Simulation summary

crystal & system & functional & remark & result \\
\hline
gaseous GeH2(OH2) & name: aquadihydridogermanium & binary-encounter-Bethe (BEB) theory on G0W0 levels//ωB97X-D3(BJ) & this method missed its lab check & maximum of the total ionization cross section σ_ion(E) for electron collisions 7.76 Å² \\
gaseous MoHCl & name: chlorohydridomolybdenum & binary-encounter-Bethe (BEB) theory on G0W0 levels//ωB97X-D3(BJ) & not checked against measurements & maximum of the total ionization cross section σ_ion(E) for electron collisions 10.4 Å²; energy of the electron-impact ionisation cross-section maximum 64 eV \\